We ran LDA on a neutral Nb-on-Ta antisite (site 3 of 3) in C3Nb2Ta3Ti (P3m1) (36-atom host supercell, chemical potentials taken from the elemental phases) (remark: doubtful: it includes the strain energy of another functional's geometry) and found that its ΔE_f is 0.08 eV.

We ran SevenNet-0 (machine-learned potential) on a neutral vacancy on the Sr sublattice in InPd2Sr (P63/mmc) (32-atom host supercell, chemical potentials taken from the elemental phases) and found that its ΔE_f is 2.77 eV.

We ran r2SCAN on a neutral W-on-Hf antisite in Hf2WGa2 (P4/mbm) (30-atom cell, from the pure elements) and found that its ΔE_f is 1.29 eV.

We ran PBEsol on a neutral vacancy on the Mg sublattice (site 2 of 3) in Cd3Mg3S2Se4 (Cm) (36-atom host supercell, chemical potentials taken from the elemental phases) (remark: doubtful) and found that its ΔE_f is 5.25 eV.

When a neutral Zr-on-Lu antisite (site 1 of 2) in Lu4O12Zr3 (P-1) (38-atom host supercell, chemical potentials taken from the elemental phases) is calculated with PBEsol, the ΔE_f is 1.88 eV.

When a neutral Zn-on-Mg antisite (site 1 of 3) in ordered Mg0.875Zn0.125 (P-6m2) (48-atom cell, Zn-rich growth conditions) is calculated with SevenNet-0 (machine-learned potential), the ΔE_f is -0.05 eV.

We ran HSE06 on neutral interstitial In in In2Ir (Fm-3m) (24-atom cell, Ir-rich growth conditions) (remark: doubtful: it includes the strain energy of another functional's geometry) and found that its ΔE_f is 0.89 eV.

We ran r2SCAN on a neutral Ba-on-Ti antisite in Ba2Ti2O5 (P4/mmm) (36-atom cell, from the pure elements) and found that its ΔE_f is 2.16 eV.